DFT-r2SCAN gives MgZnO2 (Pmc2₁) containing 6.6×10²⁰ cm⁻³ Nb dopants on Mg sites (Nb occupancy of 3.12% of the Mg sites) (chemically ordered alloy, periodic neutral impurities, r2SCAN lattice of the undoped host, spin-orbit coupling neglected) (remark: the same calculation in HSE06 missed its lab check) a calculated change in the band gap (undoped host with as many electrons in jellium) of -0.014 eV, a rise of the absorption edge (undoped host with as many electrons in jellium) of 0.747 eV, an optical effective mass (undoped host with as many electrons in jellium) of 0.438 m_e and a unscreened plasma energy (undoped host with as many electrons in jellium) of 1.44 eV.
LAK on r2SCAN geometries predicts that AlSb (F-43m) at 6.25% Cd occupancy of the Al site (1.1×10²¹ Cd atoms per cm³) (periodically arranged neutral impurities, cell dimensions from r2SCAN+rVV10 for the undoped crystal, no spin-orbit interaction) (remark: the same calculation in HSE06 missed its lab check) has a calculated change in the band gap (undoped host with as many holes in jellium) of 0.028 eV, an optical effective mass (undoped host with as many holes in jellium) of 0.449 m_e and a unscreened plasma energy (undoped host with as many holes in jellium) of 1.81 eV.
DFT-r2SCAN predicts that substitutionally Cl-doped Zn2SnO4 (P4122) (3.12% of O sites, 1.5×10²¹ cm⁻³) (supercell with periodic neutral dopants, first shell 3 Zn and 1 Sn, lattice vectors of the undoped host (r2SCAN), local symmetry 1, scalar-relativistic (no SOC)) (remark: the same calculation in HSE06 missed its lab check) has a calculated change in the band gap (undoped host with as many electrons in jellium) of -0.021 eV, a rise of the absorption edge (undoped host with as many electrons in jellium) of 1.362 eV, an optical effective mass (undoped host with as many electrons in jellium) of 0.469 m_e and a unscreened plasma energy (undoped host with as many electrons in jellium) of 2.13 eV.